Calculated properties

At the PBE level, Cd substituting for Al in AgAlS2 (P3m1) (1 in 9) (remark: doubtful: it includes the strain energy of another functional's geometry) shows an energy of substitution of 2.62 eV. At the LDA level, P replacing N (site 2 of 6) in Al2GaIn3N6 (P1, #1) (sublattice concentration 1/12) (remark: doubtful: it includes the strain energy of another functional's geometry) shows an energy of substitution of 2.77 eV. At the PBEsol level, Bi replacing Nb in NbHfCN (R3m, #160) (sublattice concentration 1/7) shows an energy of substitution of 6.37 eV. At the PBEsol level, O replacing N (site 3 of 4) in alpha-trigermanium tetranitride (sublattice concentration 1/16) shows an energy of substitution of -0.45 eV. At the r2SCAN level, S replacing Cl in Ca3AsCl3 (Pm-3m, #221) (sublattice concentration 1/12) shows an energy of substitution of 2.26 eV. According to revPBE+D3(BJ), Si substituting for Ga in Ga4As3P (P-43m) (1 in 16) (remark: doubtful: it includes the strain energy of another functional's geometry) has an energy of substitution of 1.46 eV. At the r²SCAN+SOC level, Hf replacing Nb in Al2Ru4NbTi (R-3m, #166) (sublattice concentration 1/4) shows an energy of substitution of -0.04 eV. According to PBEsol, Si replacing P in Y2PF3 (Cmmm, #65) (sublattice concentration 1/4) has an energy of substitution of 2.52 eV. At the PET-OMat-S (machine-learned potential) level, In substituting for Ga in GaAl5As6 (P3m1) (1 in 4) shows an energy of substitution of 0.36 eV. At the PET-OMAD-S (machine-learned potential) level, Ti substituting for Ta in Ta2WRu (P4/mmm) (1 in 16) shows an energy of substitution of -0.28 eV. According to PET-OMAD-S (machine-learned potential), Sb replacing Si in ordered TiSi0.5Ge0.5 (C2/m, #12) (sublattice concentration 1/7) has an energy of substitution of 0.55 eV. At the WC level, As replacing S (site 3 of 4) in Al2Zn3S6 (R3, #146) (sublattice concentration 1/18) (remark: doubtful: it includes the strain energy of another functional's geometry) shows an energy of substitution of 2.56 eV. According to rev-vdW-DF2, Sb replacing S (next to 3 Ta) in TaMoS2Se2 (P3m1, #156) (sublattice concentration 1/8) (remark: doubtful: it includes the strain energy of another functional's geometry) has an energy of substitution of 2.61 eV. At the MACE-MPA-0 (machine-learned potential) level, O substituting for N in willemite-II Si3N4 (I-43d) (1 in 16) shows an energy of substitution of -1.92 eV. According to r2SCAN, O substituting for N in Hf3ZrC2N2 (I4/mmm) (1 in 8) has an energy of substitution of -1.54 eV. According to MACE-MPA-0 (machine-learned potential), Cl replacing Te (next to 1 Cd and 3 Mg) in ordered Cd0.5Mg0.5Te (P3m1, #156) (sublattice concentration 1/18) has an energy of substitution of -0.48 eV.